First-principles data

## purple plague (Al2Au), hafnium substitutional on gold (Hf(Au)), 1 out of 16
HSE06 results
remark: doubtful
electronic density of states near the Fermi level (within about 0.4 eV): 0.262 states/eV per atom

## Fe6Ge2P in #189, neutral germanium monovacancy (V(Ge)), 27-atom simulation cell
OFR2 results
electronic density of states near the Fermi level (within about 0.4 eV): 0.607 states/eV per atom
spin polarization P close to the Fermi level: -62.11 %
net μ_spin per cell: 37.59 μ_B
largest atomic spin magnetic moment: 2.550 μ_B

## Y5Ga2Sn in Fmmm, neutral Y vacancy (3-fold site), 32-atom cell
LDA results
electronic density of states near the Fermi level (within about 0.4 eV): 0.988 states/eV per atom

## LaO3Ti in #2, neutral lanthanum interstitial (La(i)), 30-atom simulation cell
PBEsol results
electronic density of states near the Fermi level (within about 0.4 eV): 0.372 states/eV per atom

## GeSc2 in #129
WC results
electronic density of states near the Fermi level (within about 0.4 eV): 0.935 states/eV per atom

## Ni6Au2Cu2In5 in P3m1, Fe substituting for Ni (site 2 of 6), 1 in 18
r2SCAN results
electronic density of states near the Fermi level (within about 0.4 eV): 0.551 states/eV per atom
spin polarization P close to the Fermi level: -7.01 %
net μ_spin per cell: 3.365 μ_B
largest atomic spin magnetic moment: 3.112 μ_B

## CaGaGeRh2 in #107, zinc substitutional on gallium (Zn(Ga)), 1 out of 5
N12 results
electronic density of states near the Fermi level (within about 0.4 eV): 0.425 states/eV per atom

## CoGa3Hf3 in #12
HSE06 results
electronic density of states near the Fermi level (within about 0.4 eV): 0.472 states/eV per atom